Simulation summary

Q: What does PBEsol on HSE06 geometries give for S on O's site in bixbyite In2O3 (Ia-3) (charge +3, spin 1/2, about C1 symmetry, nucleus: In with 4 O at 2.04 to 2.11 Å and 1 S at 2.51 Å, 2.51 Å from the atom with the most spin) (remark: this charge is never the stable one; the isotropic part lacks core polarization)?
A: The isotropic ¹¹⁵In hyperfine coupling a is -25.2 MHz and the axial ¹¹⁵In hyperfine coupling b (A∥ = a + 2b) is 13.0 MHz.

Task: estimate the DD-PBE0 on HSE06 geometries result for S on O's site in InGaZnO4 (P2/m) (Ga and Zn ordered in rows, charge +3, spin 1/2, on the O site with 3 In and 1 Zn at a mean 2.12 Å, about C1 symmetry, nucleus: In with 6 O at 2.14 to 2.23 Å, 4.22 Å from the atom with the most spin) (remark: this charge is never the stable one; the isotropic part lacks core polarization).
Answer: isotropic ¹¹⁵In hyperfine coupling a 1.95 MHz and axial ¹¹⁵In hyperfine coupling b (A∥ = a + 2b) 7.76 MHz